Formula; Case; Method; Remark; Result
reaction of the F⁻ anion with the silicon nitride model compound Si(NH2)2(OH)-NHSiH3 to break the Si–N bond under aqueous conditions; 3 further explicit waters, etchant at 1 mol/L, associative path; ωB97M-V/SMD//B3LYP-D4; "this method missed its lab check; ωB97M-V's Si-N barriers are far below those from measured etch rates"; "gas-phase electronic contribution to ΔG‡ at 25 °C -45.9 kJ mol⁻¹; continuum solvation term of the activation Gibbs energy ΔG‡ at 25 °C 39.5 kJ mol⁻¹; zero-point vibrational energy (ZPVE) contribution to the Gibbs energy of activation at 25 °C 11.7 kJ mol⁻¹; thermal enthalpy contribution to the Gibbs free energy of activation at 25 °C -9.2 kJ mol⁻¹; −TΔS‡ at 25 °C 75.5 kJ mol⁻¹"
SiFCH3 adsorbed on Si-terminated t-WSi2(112); -; rev-vdW-DF2; -; "shortest Si-Si bond length at the adsorbate/surface interface 2.29 angstrom; d(Si_ads–W_surf), shortest 2.57 angstrom; intra-adsorbate C–H bond length 1.10 angstrom; intra-adsorbate C–Si bond length 1.87 angstrom; intra-adsorbate Si–F bond length 1.63 angstrom"